DFT results

LiAgO$_{2}$ (space group Pmmm) | r²SCAN | total magnetic moment per atom: 0.00 Bohr magnetons per atom
LiFeCl$_{3}$ (space group Amm2) | r2SCAN+U | total magnetic moment per atom: 0.40 Bohr magnetons per atom
CsTlO$_{2}$ (space group P4$_{1}$2$_{1}$2) | r2SCAN+rVV10 | total magnetic moment per atom: 0.00 Bohr magnetons per atom
Ba$_{2}$MgMoO$_{6}$ (space group Fm$\bar{3}$m) | HSE | total magnetic moment per atom: 0.00 Bohr magnetons per atom